Simulation summary

With RPBE at r²SCAN's lattice, we obtain for the Se-B pair (Se$_{Si}$–B$_{Si}$) in diamond cubic Si (charge +1, C3v symmetry, local vibrational mode: the only one, 2-fold degenerate) a harmonic frequency calculated in the 64-atom host supercell of 650 cm^-1.
With rev-vdW-DF2, we obtain for the band of the O-H stretch of OH bonded to Hf (the highest in wavenumber of 3 such; one mode per cell) at the reacting site before the step Hf-O-H* + HfCl4 → Hf-O-HfCl3* + HCl (earlier: HfCl4 binds at O-H and loses Cl as HCl, then H2O replaces the grafted group's Cl with OH, releasing HCl (three times)) on α-cristobalite SiO$_{2}$(101) surface with 4.9 single silanol groups per nm² (cell area 1.6 nm²) (remark: such values missed their lab check in r2SCAN+rVV10) a harmonic vibrational frequency of 3804 cm^-1.
With RPBE at r²SCAN's lattice, we obtain for C on O's site next to interstitial H in HfO2 (space group Pca21) (charge -3, at a 4-fold site of O, C1 symmetry, local vibrational mode: the highest of 4) a harmonic frequency of 1502 cm^-1.
With DFT-r2SCAN, we obtain for the N-C pair (N$_{C}$–C$_{Si}$) in 4H-SiC (4H polytype, charge +1, Cs symmetry, local vibrational mode: the highest of 3) (remark: may lie within the host's longitudinal optical band) a harmonic frequency of 1003 cm^-1 and a harmonic frequency with ¹³C substituted for ¹²C at the defect C atom of 983 cm^-1.